Computed values

Task: estimate the ωB97M-V/SMD//B3LYP-D4 with 12 explicit outer waters result for the aqueous equilibrium [Mn(C2HO4)(H2O)4]⁺ ⇌ [Mn(C2O4)(H2O)4] + H⁺ (ligand, in any protonation state: oxalate) (remark: this method missed its lab check; the method's mean absolute error on like measurements is 1.6 log units).
Answer: pKa value at 25 °C -1.2 and standard free energy of reaction (ΔG°_r, 25 °C) -6.6 kJ/mol

Task: estimate the HSE06 on r²SCAN geometries result for an In atom (bonded to 5 O; 3.96 Å from the defect) at interstitial H (charge -1; as H on metal; nearest metals In at 1.8 Å, Ga at 2.9 Å, Ga at 3.0 Å, Ga at 3.2 Å and Ga at 3.3 Å) in amorphous In-Ga oxide (In:Ga = 1:1) (remark: such values missed their lab check, which had only other elements; a learned potential made the glass; usually not the lowest form at this charge).
Answer: C_Q (e²qQ/h) of ¹¹⁵In 319 MHz

Q: What does RPBE give for a Ge dangling bond (backed by three Ge) near the interface of GeO2 on Ge(110) (0.9 Å into the Ge from interface 1, total charge 0, reaction: Ge• + H2 → Ge-H + H) (remark: one path at one site in one model; the released atom ends up bonded, not free; may include a change elsewhere in the stack; not checked against measurements)?
A: The EIS − E(DB⁰) − E(H2, gas) is 0.31 eV, the ETS relative to neutral DB + H2(g) is 1.03 eV and the relative energy of the final state (zero: separated neutral dangling bond and H2 gas molecule) is 0.66 eV.

Q: What does RPBE at r²SCAN's lattice give for Si on Al's site next to Zn on Al's site in wurtzite AlN (P63mc) (charge 0, C1 symmetry)?
A: The ⟨d(Si–N)⟩ over 4 N neighbors of the defect Si is 1.775 angstrom.

Task: estimate the r²SCAN result for a fluorine–silicon defect pair (F_O–Si_Y) in C-type Y2O3 (charge state 0, at the Y site coordinated by 6 O at 2.25–2.33 Å) (remark: such values missed their lab check, which had only other elements).
Answer: Y 3d XPS binding energy shift from the pristine host (initial-state approximation, one atom 4.4 Å away from the defect center) 0.23 eV

Task: estimate the r²SCAN-D4//ωB97X-D3(BJ) result for the gas-phase dissociative ionization e⁻ + LaH(iPr)2 → LaH(iPr)⁺ + iPr + 2 e⁻ (remark: not checked against measurements).
Answer: 0 K thermochemical threshold energy 7.26 eV

Task: estimate the DD-r²SCAN result for a silicon–lithium defect pair (Si_As–Li_i) in cubic GaAs (lowest-energy structure taken separately for each charge).
Answer: minimum principal component of the elastic dipole tensor for q = 0 (positive = expansive) 2.8 eV, intermediate principal elastic dipole component, charge 0 (sign convention: positive = expansive) 2.8 eV and largest eigenvalue of the defect force-dipole tensor at charge 0 (positive when the defect expands the lattice) 3.4 eV

Task: estimate the B3LYP-D4/C-PCM with no outer waters result for aqueous [Ba(C6H4O2)(OH)(H2O)6]⁻ (distorted capped square antiprismatic, singlet, ligand bound by 2 phenolic O; ligand, in any protonation state: catecholate).
Answer: shortest bond length from Ba to the ligand's phenolic O 2.704 Å, longest bond length from Ba to the ligand's phenolic O 2.863 Å, length of the Ba–O(H) bond 2.699 angstrom, shortest bond distance between barium and an aqua ligand 2.826 angstrom and longest Ba–water bond distance 3.031 angstrom

Q: What does PBEsol on r²SCAN geometries give for Cr migration by the vacancy mechanism in RuTi (Pm-3m) (on Ti's site, paired with a vacancy of Ti) (remark: not checked against measurements)?
A: The solute–vacancy binding energy (positive = attractive) is 0.09 eV.

Task: estimate the r²SCAN-D4//ωB97X-D3(BJ) result for gaseous TeMe(NHtBu) (name: (tert-butylamido)(methyl)tellurium) (remark: not checked against measurements; the ion is at best metastable).
Answer: IE_ad 6.94 eV

Task: estimate the DD-r²SCAN + one-dimensional multiphonon theory with HSE06 coupling result for substitutional nitrogen on the oxygen site (N_O) in monoclinic ZrO2 (at the O site with 4 Zr neighbors (average distance 2.21 Å), spin moment 1 μB in the 0 charge state and 0 μB in the -1 charge state, with the 0 charge state in a metastable structure) (remark: one charge is never the lowest (negative U); the host also self-traps holes; other routes probably dominate; such values missed their lab check badly, and real capture can be far faster).
Answer: direct non-radiative multiphonon capture cross-section for holes at 300 K, defect initially in charge state -1 6.3e-17 cm²

Task: estimate the r²SCAN with a full core hole result for an O atom (neighbours In at 2.22 Å (which has 6 O), In at 2.22 Å (5 O), In at 2.25 Å (6 O), In at 2.29 Å (5 O); 2.43 Å from the defect) at an O vacancy (charge +2; the missing O was bonded to 3 In; nearest metals In at 2.3 Å, In at 2.4 Å, In at 2.4 Å, In at 3.2 Å and In at 3.5 Å) in amorphous In-Zn oxide (In:Zn = 5:1) (remark: such values missed their lab check; a learned potential made the glass).
Answer: E_onset(with defect) − E_onset(without defect) for the same atom's O K-edge absorption 0.13 eV and shift in the center of gravity of the O K-edge absorption relative to the same atom without the defect 0.08 eV